Simulation summary

formula & case & functional & remark & total ionisation cross section σ$_{ion}$ for 100 eV electrons [Å²] & total ionisation cross section σ$_{ion}$ for 200 eV electrons [Å²] & total ionisation cross section σ$_{ion}$ for 500 eV electrons [Å²] & total ionisation cross section σ$_{ion}$ for 1000 eV electrons [Å²] \\
\hline
gaseous InCl2(OtBu) & name: (tert-butoxo)dichloroindium & binary-encounter-Bethe (BEB) theory on G0W0 levels//ωB97X-D3(BJ) & not checked against measurements & 23.1 & 18.6 & 11.1 & 6.76 \\
gaseous Si5H12 & name: neopentasilane & binary-encounter-Bethe (BEB) theory on G0W0 levels//ωB97X-D3(BJ) & not checked against measurements & 20.6 & 14.9 & 8.15 & 4.79 \\